Simulation summary

Formula	Case	Method	Remark	Adsorption energy for molecular (undissociated) adsorption, negative if favorable [eV]
a-HfO2 (6.7 OH/nm²)	tetrakis(dimethylamido)hafnium adsorbed on a full inhibitor layer of butyltrihydroxysilane (bound by Si(nBu)(OH)3 + OH* → SiC4H11O3* + H2O; 4.2 per nm²), less one molecule per cell,, in-plane cell area 1.19 nm²	ωB97M-V//r²SCAN+rVV10	not checked against measurements; one patch of a glass that a learned potential made; the reference layer relaxed to a lower form	-1.05